DFT results

## InGa₂As₂Sb(1 0 0) slab [Imm2], 6.3-Å-thick slab
PBEsol+D3(BJ) results
remark: doubtful: it includes the strain energy of another functional's geometry
surface energy: 0.8 J/m^2

## CaTaIr [P4/nmm], (100) surface, 6.7 Å film
BEEF-vdW results
remark: doubtful: it includes the strain energy of another functional's geometry
surface energy: 1.6 J/m^2

## Co₄PdNi(0 1 0) slab [Amm2], 6.4-Å-thick slab
DFT-PBEsol results
surface energy: 2.6 J/m^2

## HfZr₄Zn(1 1 0) slab [P4/mmm], 8.9-Å-thick slab
r²SCAN+SOC results
remark: doubtful: it includes the strain energy of another functional's geometry
surface energy: 1.6 J/m^2